{"compound": "polar orthorhombic HfO2(111) thin film (space group Pca2_1) with vanadium (111) top and bottom electrodes shorted together", "system": "6 cation planes thick, bcc V strained to fit the film, abrupt single-domain model, polarization counted from cubic fluorite", "method": "r2SCAN+rVV10", "remark": "not checked against measurements; an electrode reconstructed", "out-of-plane polarization in the film's middle as a share of the bulk's [%]": 104}
{"compound": "a shorted capacitor of wurtzite Zn0.67Mg0.33O (0001) between Ta(110) electrodes", "system": "8 cation planes thick, ordered alloy with zigzag chains of the rarer cation, bcc Ta strained to fit the film, single domain", "method": "r2SCAN+rVV10", "remark": "not checked against measurements; an interface reacted; carriers spilled into the film in r2SCAN+rVV10, so barriers and fields reflect a pinned band edge, not the interface", "out-of-plane polarization in the film's middle as a share of the bulk's [%]": 100}
{"compound": "shorted FeCAP made of (001)-oriented Pca21 Hf0.5Zr0.5O2 and (100)-oriented, oxygen-terminated RuO2 electrodes", "system": "8 cation planes thick, ordered alloy, rutile RuO2 strained to fit the film, abrupt single-domain model, polarization counted from cubic fluorite, with 1/2 O added and 1/2 H added for each outermost cation at its top interface, polarized away from the top interface", "method": "r2SCAN+rVV10", "remark": "not checked against measurements; the film became distorted at an interface", "out-of-plane polarization in the film's middle as a share of the bulk's [%]": 60}
{"compound": "polar Pca2_1 ZrO2(001) slab between the (0001) faces of two hafnium electrodes shorted together", "system": "8 cation planes thick, hcp Hf strained to fit the film, abrupt single-domain model, polarization counted from cubic fluorite", "method": "r2SCAN+rVV10", "remark": "not checked against measurements", "out-of-plane polarization in the film's middle as a share of the bulk's [%]": 97}